Simulation summary

Q: What does rev-vdW-DF2 give for Ba₂PdAuP₂ (P-6m2) (under 6 GPa) (remark: doubtful: the average over energy may be far from the value at the Fermi level itself, and can even change the other way)?
A: The density of states within about 0.2 eV of the Fermi level is 0.223 states/eV per atom.

Task: estimate the r²SCAN-L result for Au₂AgZn (P4/mmm).
Answer: density of states within about 0.2 eV of the Fermi level 0.267 states/eV per atom and mean Fermi velocity 11.57 10⁵ m/s

Q: What does MS-B86bl give for Zr₂TiAg (P4₂/mmc)?
A: The density of states within about 0.2 eV of the Fermi level is 1.266 states/eV per atom.

Task: estimate the r2SCAN result for MgPt₃Ag₂ (P-3m1).
Answer: density of states within about 0.2 eV of the Fermi level 0.249 states/eV per atom

Q: What does SCAN give for Rh2Cu (I4/mmm)?
A: The density of states within about 0.2 eV of the Fermi level is 1.275 states/eV per atom and the mean Fermi velocity is 3.384 10⁵ m/s.

Q: What does HSE06 give for ordered LiHgP₀.₅Sb₀.₅ (R3m)?
A: The density of states within about 0.2 eV of the Fermi level is 0.034 states/eV per atom.

Task: estimate the MS-PBEl result for Nb2RuN (P-6m2).
Answer: density of states within about 0.2 eV of the Fermi level 0.944 states/eV per atom and mean Fermi velocity 2.824 10⁵ m/s

Task: estimate the LDA result for Pd₂PtAg (P4/mmm).
Answer: density of states within about 0.2 eV of the Fermi level 1.416 states/eV per atom and mean Fermi velocity 2.603 10⁵ m/s

Task: estimate the r2SCAN result for Ta₃Cr (P4/mmm) (-2% isotropic strain within the (100) plane).
Answer: density of states within about 0.2 eV of the Fermi level 1.127 states/eV per atom, mean Fermi velocity 4.701 10⁵ m/s, energy relative to the unstrained cell 8.909 meV/atom and mean in-plane stress, positive in tension -5.074 GPa

Task: estimate the PBEsol result for Ti₄MoAl (P4/mmm) (lattice fixed to that of V₄MoAl).
Answer: density of states within about 0.2 eV of the Fermi level 1.127 states/eV per atom, Drude plasma energy (mean over directions) 5.039 eV, Drude plasma energy (in the basal plane) 6.029 eV, resistivity times mean free path, ρλ (mean over directions) 7.091 10⁻¹⁶ Ω m², resistivity times mean free path, ρλ (in the basal plane) 5.031 10⁻¹⁶ Ω m² and resistivity times mean free path, ρλ (along c) 39.08 10⁻¹⁶ Ω m²

Q: What does SCAN give for Ti2SiPTe2 (P-4m2)?
A: The density of states within about 0.2 eV of the Fermi level is 0.315 states/eV per atom.

Task: estimate the HSE06 result for damiaoite (PtIn₂) (+3% [110]/[001] shear strain).
Answer: density of states within about 0.2 eV of the Fermi level 0.332 states/eV per atom, mean Fermi velocity 13.09 10⁵ m/s, energy relative to the unstrained cell 2.828 meV/atom and shear stress 1.364 GPa

Q: What does r²SCAN+SOC give for V₂Au (C2/m)?
A: The density of states within about 0.2 eV of the Fermi level is 0.941 states/eV per atom.

Task: estimate the r2SCAN result for Au2Mg3 (R-3m).
Answer: density of states within about 0.2 eV of the Fermi level 0.351 states/eV per atom

Q: What does HSE06 give for ZnRuGa (Pmmm) (on the lattice of MgRuGa)?
A: The density of states within about 0.2 eV of the Fermi level is 0.359 states/eV per atom and the mean Fermi velocity is 6.675 10⁵ m/s.

Task: estimate the rMS-RPBEl result for Ga₄NP₂Bi (R3m).
Answer: density of states within about 0.2 eV of the Fermi level 0.192 states/eV per atom

Q: What does r²SCAN+rVV10 give for MnCo₂Al (Fm-3m) (+1.2% isotropic strain within the (111) plane)?
A: The density of states within about 0.2 eV of the Fermi level is 0.600 states/eV per atom, the mean Fermi velocity is 1.885 10⁵ m/s, the spin polarisation near the Fermi level is 23.94 %, the largest spin moment on one atom is 2.935 μB, the energy relative to the unstrained cell is 4.877 meV/atom and the mean in-plane stress, positive in tension is 5.466 GPa.

Task: estimate the r2SCAN result for HfTaWMo (Cmm2) (lattice fixed to that of TiTaWMo).
Answer: density of states within about 0.2 eV of the Fermi level 0.876 states/eV per atom, mean Fermi velocity 4.764 10⁵ m/s, Drude plasma energy (mean over directions) 7.099 eV and resistivity times mean free path, ρλ (mean over directions) 6.647 10⁻¹⁶ Ω m²

Q: What does HSE06 give for ZrTa₃Zn₂ (Fmm2)?
A: The density of states within about 0.2 eV of the Fermi level is 0.638 states/eV per atom.

Task: estimate the LAK result for Sn6SiC (P3m1) (+1.5% biaxial strain in the (0001) plane, other dimensions held).
Answer: density of states within about 0.2 eV of the Fermi level 0.188 states/eV per atom

Task: estimate the PBEsol result for Rh5Sb3 (Cmmm).
Answer: density of states within about 0.2 eV of the Fermi level 0.877 states/eV per atom, shear modulus (Hill average) 32.82 GPa, Young's modulus (Hill average) 92.93 GPa, Poisson's ratio (Hill average) 0.416, longitudinal speed of sound in a polycrystal 4.480 km/s and transverse speed of sound in a polycrystal 1.701 km/s

Q: What does SOGGA give for ScRh₃B₂ (P6/mmm)?
A: The density of states within about 0.2 eV of the Fermi level is 0.432 states/eV per atom.

Task: estimate the WC result for HfTiPt2W2 (Imm2).
Answer: density of states within about 0.2 eV of the Fermi level 1.057 states/eV per atom

Task: estimate the HSE06 result for Ir₄NbV₃ (I4/mmm).
Answer: density of states within about 0.2 eV of the Fermi level 0.719 states/eV per atom

Q: What does HSE06 give for LuIr₄Au (F-43m) (lattice fixed to that of LuNi₄Au)?
A: The density of states within about 0.2 eV of the Fermi level is 0.623 states/eV per atom.

Q: What does r²SCAN-L give for Nb3Cu2Al (P4/mmm)?
A: The density of states within about 0.2 eV of the Fermi level is 0.669 states/eV per atom.

Q: What does LDA give for Zr₂Rh₃Si (R-3m)?
A: The density of states within about 0.2 eV of the Fermi level is 0.687 states/eV per atom.

Task: estimate the AM05 result for ZrNbAs (P4/nmm).
Answer: density of states within about 0.2 eV of the Fermi level 0.609 states/eV per atom

Q: What does HSE06 give for ordered W₀.₅Mo₀.₅SiC₂ (P3m1) (+1% uniaxial deformation along [0001])?
A: The density of states within about 0.2 eV of the Fermi level is 0.260 states/eV per atom, the energy relative to the unstrained cell is 1.613 meV/atom and the uniaxial stress, positive in tension is 4.712 GPa.

Q: What does PBEsol give for BaAuNiGa (R3m)?
A: The density of states within about 0.2 eV of the Fermi level is 0.757 states/eV per atom, the mean Fermi velocity is 3.844 10⁵ m/s, the shear modulus (Hill average) is 13.76 GPa, the Young's modulus (Hill average) is 38.41 GPa, the elastic constant C11 is 114.4 GPa and the elastic constant C12 is 90.52 GPa.

Task: estimate the HSEsol result for In₄NAs₃ (Amm2) (-2.25% isotropic strain within the (001) plane).
Answer: density of states within about 0.2 eV of the Fermi level 0.071 states/eV per atom, energy relative to the unstrained cell 6.331 meV/atom and mean in-plane stress, positive in tension -1.969 GPa

Task: estimate the HSE12 result for HfWCu (P4/nmm).
Answer: density of states within about 0.2 eV of the Fermi level 0.324 states/eV per atom